## Cd₂Sn₂ZnSe₅ [No. 160], at a pressure of 4.5 GPa
LAK results
density of states N(E) averaged over approximately E_F ± 0.2 eV: 0.069 states/eV per atom

## LiSc2BiO6 [R3], -0.75% biaxial strain in the (0001) plane
r²SCAN+rVV10+SOC results
remark: doubtful
directional harmonic mean hole mass ⟨1/m_h*⟩⁻¹: 1.896 m0

## ZnCd₄S₄Se [No. 1], uniaxially strained by -1% along [010]
HSE results
volume per atom: 24.9 Å³/atom

## RbIn₂TiCl₆ [No. 146], (0001) in-plane biaxial strain of -1.5%
AM05 results
net magnetic moment μ: 0.10 μB per atom